According to DFT (r2SCAN), the (130) surface plane of Hf₃FeN [Cmcm] (remark: on (130), nearest to Hf) has a r2SCAN E_act for H₂O_ads dissociation of 0.16 eV and a r2SCAN transition-state energy for H₂O dissociation of -0.696 eV.
At the DFT (r2SCAN) level, the (100) surface of Li [Fm-3m] (remark: on (100)) shows a r2SCAN E_act for H₂O_ads dissociation of 0.27 eV, a H₂O dissociated-state energy with the fragments next to each other (r2SCAN meta-GGA) of -3.09 eV and a r2SCAN transition-state energy for H₂O dissociation of -0.388 eV.
At the DFT (r2SCAN) level, the (010) surface plane of LaNi₄Pt [Cmmm] (remark: on the LaPt side of (010), O next to La, H to La and Pt) shows a r2SCAN E_act for H₂O_ads dissociation of 0.02 eV and a r2SCAN transition-state energy for H₂O dissociation of -0.792 eV.
At the DFT (r2SCAN) level, the (11-21) surface of ThRu3B2 [P6/mmm] (remark: on (11−21), next to Ru and Th) shows a r2SCAN E_act for H₂O_ads dissociation of 0.26 eV and a r2SCAN transition-state energy for H₂O dissociation of -0.673 eV.